First-principles data

Formula & Symmetry & Case & Method & Remark & E_surf [J/m^2] \\
\hline
RbLiMoO4 & Cc & (101) surface & DFT-r2SCAN & - & 0.38 \\
Zr3Co2Zn & P4/mmm, tetragonal & (103)-oriented surface & DFT-r2SCAN & - & 1.88 \\
LiAl(PO4)(OH) & P-1, triclinic & (01-2)-oriented surface & DFT-r2SCAN & - & 0.88 \\
AgAlO2 & P6_3/mmc, hexagonal & (21-30)-oriented surface & r2SCAN+rVV10 & - & 1.54 \\
K2Pb2Se3 & C2/c & (22-1) surface & r2SCAN+rVV10 & - & 0.31 \\
SrAlSi5O2N7 & P1, triclinic & (021)-oriented surface & DFT-r2SCAN & may be polar & 2.06 \\
ordered Sn0.25Ge0.75Te & Pm-3m, cubic & (310)-oriented surface & r2SCAN+rVV10 & perhaps lowered by a distortion & 0.35 \\
Ti2Ge & P-62m, hexagonal & (11-21)-oriented surface & DFT-r2SCAN & - & 1.96 \\
Sc3Ag4Al4 & Immm & (105) surface & DFT-r2SCAN & - & 1.27 \\
C6N4 & P2_1/c, monoclinic & (101)-oriented surface & r2SCAN+D4 & - & 0.13 \\
FeCo8 & I4/mmm, tetragonal & (211)-oriented surface & DFT-r2SCAN & - & 2.74 \\
Mg2Rh3Si & R-3m & (12-32) surface & DFT-r2SCAN & - & 1.71 \\